First-principles data

Pt₃Sn₄ [R3̄m]
functional: PBEsol+SOC
ω_p: 5.7 eV
root mean square electron velocity on the Fermi surface: 0.86 ×10⁶ m/s
electronic density of states N(E_F) for both spin directions: 0.35 per eV per atom
dimensionless electron–phonon coupling (EPC) strength λ: 0.47
electron–phonon transport coupling constant λ_tr: 0.44
phonon energy at which the cumulative transport electron-phonon coupling reaches half its total: 7.8 meV

ScHfN₂ [P4/mmm]
functional: r²SCAN
ω_p: 6.9 eV
root mean square electron velocity on the Fermi surface: 1.01 ×10⁶ m/s
logarithmic moment ω_ln of the Eliashberg function: 37 meV
Allen–Dynes root-mean-square phonon frequency ω_2: 47 meV
λ⟨(ħω)²⟩: 920 meV²
energy below which phonons contribute 50% of the EPC constant λ: 39 meV

AgTi₃S₆ [P3̄1c]
functional: r²SCAN
ω_p: 2.2 eV
root mean square electron velocity on the Fermi surface: 0.31 ×10⁶ m/s
electronic density of states N(E_F) for both spin directions: 0.38 per eV per atom
dimensionless electron–phonon coupling (EPC) strength λ: 0.32
electron–phonon transport coupling constant λ_tr: 0.46
phonon energy at which the cumulative transport electron-phonon coupling reaches half its total: 17 meV

Zr₄NiP [P4/mcc]
functional: r²SCAN
plasma frequency along the a axis: 2.5 eV
plasma frequency ω_p along c: 3.1 eV

La₂MgGa₇ [P4̄m2]
functional: r²SCAN
plasma frequency along the a axis: 4.2 eV
plasma frequency ω_p along c: 4.3 eV

η-Ti3N2 [R-3m]
functional: r²SCAN
plasma frequency along the a axis: 2.5 eV
plasma frequency ω_p along c: 3.4 eV

Ti₅S₄ [I4/m]
functional: r²SCAN
plasma frequency along the a axis: 2.4 eV
plasma frequency ω_p along c: 2.2 eV

PrRu3B2 [P6/mmm]
functional: r²SCAN
plasma frequency along the a axis: 4.1 eV
plasma frequency ω_p along c: 5.3 eV

La₈AsSe₃S₄ [R3̄m]
functional: r²SCAN
plasma frequency along the a axis: 3.5 eV
plasma frequency ω_p along c: 2.9 eV

Mn2CoSn3 [Cmmm]
functional: GGA-PBEsol
majority-spin plasma energy: 3.3 eV
majority-spin DOS at E_F: 0.15 per eV per atom
majority-spin electron–phonon coupling constant λ: 0.16
electron–phonon transport coupling constant λ_tr for majority-spin carriers: 0.17
Drude plasma energy ħω_p in the minority-spin channel: 2.0 eV
minority-spin density of states at the Fermi level: 0.56 per eV per atom

CrCoPt₂ [P4/mmm]
functional: GGA-PBEsol
majority-spin plasma energy: 5.2 eV
majority-spin DOS at E_F: 0.89 per eV per atom
majority-spin electron–phonon coupling constant λ: 0.41
electron–phonon transport coupling constant λ_tr for majority-spin carriers: 0.47
Drude plasma energy ħω_p in the minority-spin channel: 2.1 eV
minority-spin density of states at the Fermi level: 0.045 per eV per atom

BaLa₂Te₃ [P3̄m1]
functional: PBEsol+SOC
ω_p: 3.0 eV
root mean square electron velocity on the Fermi surface: 0.48 ×10⁶ m/s
logarithmic moment ω_ln of the Eliashberg function: 9.9 meV
Allen–Dynes root-mean-square phonon frequency ω_2: 11 meV
λ⟨(ħω)²⟩: 36 meV²
energy below which phonons contribute 50% of the EPC constant λ: 10 meV

NbCoSi [Pnma]
functional: r²SCAN
plasma frequency along the a axis: 1.3 eV
plasma frequency along the b axis: 1.9 eV
plasma frequency ω_p along c: 1.6 eV

Ca₃Pd₇Zn₂ [R3̄m]
functional: r²SCAN
plasma frequency along the a axis: 3.5 eV
plasma frequency ω_p along c: 3.4 eV

MoSi2-type Hf2Cu [I4/mmm]
functional: PBEsol+SOC
ω_p: 3.4 eV
root mean square electron velocity on the Fermi surface: 0.42 ×10⁶ m/s
logarithmic moment ω_ln of the Eliashberg function: 11 meV
Allen–Dynes root-mean-square phonon frequency ω_2: 13 meV
λ⟨(ħω)²⟩: 52 meV²
energy below which phonons contribute 50% of the EPC constant λ: 12 meV

Cu7Ag [Pmmm]
functional: r²SCAN
ω_p: 8.6 eV
root mean square electron velocity on the Fermi surface: 1.10 ×10⁶ m/s
logarithmic moment ω_ln of the Eliashberg function: 17 meV
Allen–Dynes root-mean-square phonon frequency ω_2: 19 meV
λ⟨(ħω)²⟩: 49 meV²
energy below which phonons contribute 50% of the EPC constant λ: 18 meV

NbPd₄ [I4/m]
functional: r²SCAN
ω_p: 3.8 eV
root mean square electron velocity on the Fermi surface: 0.37 ×10⁶ m/s
electronic density of states N(E_F) for both spin directions: 0.62 per eV per atom
dimensionless electron–phonon coupling (EPC) strength λ: 0.29
electron–phonon transport coupling constant λ_tr: 0.29
phonon energy at which the cumulative transport electron-phonon coupling reaches half its total: 17 meV

CaPdCd [Pnma]
functional: r²SCAN
plasma frequency along the a axis: 4.6 eV
plasma frequency along the b axis: 5.0 eV
plasma frequency ω_p along c: 4.7 eV

LaYMg₂Ag₄ [R3̄m]
functional: r²SCAN
ω_p: 4.6 eV
root mean square electron velocity on the Fermi surface: 0.48 ×10⁶ m/s
logarithmic moment ω_ln of the Eliashberg function: 6.6 meV
Allen–Dynes root-mean-square phonon frequency ω_2: 11 meV
λ⟨(ħω)²⟩: 84 meV²
energy below which phonons contribute 50% of the EPC constant λ: 5.8 meV

Y₅Ge₃ [P6₃/mcm]
functional: r²SCAN
ω_p: 1.7 eV
root mean square electron velocity on the Fermi surface: 0.23 ×10⁶ m/s
logarithmic moment ω_ln of the Eliashberg function: 13 meV
Allen–Dynes root-mean-square phonon frequency ω_2: 16 meV
λ⟨(ħω)²⟩: 72 meV²
energy below which phonons contribute 50% of the EPC constant λ: 14 meV

Ca₃Ag₂Al₇ [R3̄m]
functional: r²SCAN
ω_p: 4.8 eV
root mean square electron velocity on the Fermi surface: 0.69 ×10⁶ m/s
electronic density of states N(E_F) for both spin directions: 0.37 per eV per atom
dimensionless electron–phonon coupling (EPC) strength λ: 0.34
electron–phonon transport coupling constant λ_tr: 0.35
phonon energy at which the cumulative transport electron-phonon coupling reaches half its total: 24 meV

SrNb₄O₆ [P4/mmm]
functional: r²SCAN
plasma frequency along the a axis: 3.7 eV
plasma frequency ω_p along c: 0.63 eV

HfTa₂ [P6₃/mmc]
functional: r²SCAN
plasma frequency along the a axis: 3.4 eV
plasma frequency ω_p along c: 2.9 eV

CaCo₂Si₂ [I4/mmm]
functional: r²SCAN
ω_p: 4.1 eV
root mean square electron velocity on the Fermi surface: 0.56 ×10⁶ m/s
logarithmic moment ω_ln of the Eliashberg function: 27 meV
Allen–Dynes root-mean-square phonon frequency ω_2: 32 meV
λ⟨(ħω)²⟩: 180 meV²
energy below which phonons contribute 50% of the EPC constant λ: 27 meV

TbIr₃B₂ [P6/mmm]
functional: r²SCAN
ω_p: 4.4 eV
root mean square electron velocity on the Fermi surface: 0.58 ×10⁶ m/s
logarithmic moment ω_ln of the Eliashberg function: 9.8 meV
Allen–Dynes root-mean-square phonon frequency ω_2: 21 meV
λ⟨(ħω)²⟩: 410 meV²
energy below which phonons contribute 50% of the EPC constant λ: 7.6 meV

Pr₃Ni₄Ge₄ [Immm]
functional: r²SCAN
ω_p: 3.5 eV
root mean square electron velocity on the Fermi surface: 0.36 ×10⁶ m/s
electronic density of states N(E_F) for both spin directions: 0.67 per eV per atom
dimensionless electron–phonon coupling (EPC) strength λ: 0.55
electron–phonon transport coupling constant λ_tr: 0.58
phonon energy at which the cumulative transport electron-phonon coupling reaches half its total: 12 meV

Sr2Pd2In [C2/c]
functional: r²SCAN
ω_p: 2.6 eV
root mean square electron velocity on the Fermi surface: 0.46 ×10⁶ m/s
electronic density of states N(E_F) for both spin directions: 0.31 per eV per atom
dimensionless electron–phonon coupling (EPC) strength λ: 0.17
electron–phonon transport coupling constant λ_tr: 0.16
phonon energy at which the cumulative transport electron-phonon coupling reaches half its total: 11 meV

HfPtAl [P6̄2m]
functional: r²SCAN
ω_p: 3.5 eV
root mean square electron velocity on the Fermi surface: 0.34 ×10⁶ m/s
electronic density of states N(E_F) for both spin directions: 0.74 per eV per atom
dimensionless electron–phonon coupling (EPC) strength λ: 0.73
electron–phonon transport coupling constant λ_tr: 0.71
phonon energy at which the cumulative transport electron-phonon coupling reaches half its total: 12 meV

LaRhGe₂ [Cmcm]
functional: r²SCAN
ω_p: 4.6 eV
root mean square electron velocity on the Fermi surface: 0.62 ×10⁶ m/s
electronic density of states N(E_F) for both spin directions: 0.43 per eV per atom
dimensionless electron–phonon coupling (EPC) strength λ: 0.58
electron–phonon transport coupling constant λ_tr: 0.56
phonon energy at which the cumulative transport electron-phonon coupling reaches half its total: 12 meV

B2 TiOs [Pm3̄m]
functional: PBEsol+SOC
ω_p: 4.3 eV
root mean square electron velocity on the Fermi surface: 0.73 ×10⁶ m/s
electronic density of states N(E_F) for both spin directions: 0.19 per eV per atom
dimensionless electron–phonon coupling (EPC) strength λ: 0.10
electron–phonon transport coupling constant λ_tr: 0.09
phonon energy at which the cumulative transport electron-phonon coupling reaches half its total: 29 meV

Ta₄AlC₃ [P6₃/mmc]
functional: r²SCAN
ω_p: 3.5 eV
root mean square electron velocity on the Fermi surface: 0.42 ×10⁶ m/s
logarithmic moment ω_ln of the Eliashberg function: 24 meV
Allen–Dynes root-mean-square phonon frequency ω_2: 41 meV
λ⟨(ħω)²⟩: 910 meV²
energy below which phonons contribute 50% of the EPC constant λ: 20 meV

YMg₂ZrAu₄ [P4/mmm]
functional: r²SCAN
plasma frequency along the a axis: 5.5 eV
plasma frequency ω_p along c: 5.7 eV